CoCu3 (P4/mmm), (110) surface, 5.2 Å film
functional: DFT (PBEsol)
surface energy γ: 2.0 J m-2